With r2SCAN meta-GGA, we obtain for ScCu2 in I4/mmm a nearest-neighbour Cu–Cu distance of 2.63 Å and a Sc–Cu nearest-neighbor distance of 2.71 Å.
Calculations on Y2RhPt3Ge4 in P-4m2 with r2SCAN meta-GGA yield a Pt–Ge nearest-neighbor distance of 2.43 Å, a Rh–Ge nearest-neighbor distance of 2.50 Å and an Y–Ge nearest-neighbor distance of 3.15 Å.
Calculations on IrGaS in Pmn2_1 with r2SCAN meta-GGA yield an Ir–S nearest-neighbor distance of 2.30 Å and a Ga–Ir nearest-neighbor distance of 2.45 Å.
With r2SCAN+rVV10, we obtain for Tl2HfCl4F2 in C2/m a Hf–F nearest-neighbor distance of 1.97 Å, a Hf–Cl nearest-neighbor distance of 2.47 Å and a Tl–F nearest-neighbor distance of 2.78 Å.